cubic elpasolite Rb2KVF6 (uniaxial [111] strain of -1.2%) was studied in WC, where its total magnetic moment per atom equals 0.20 μ_B/atom.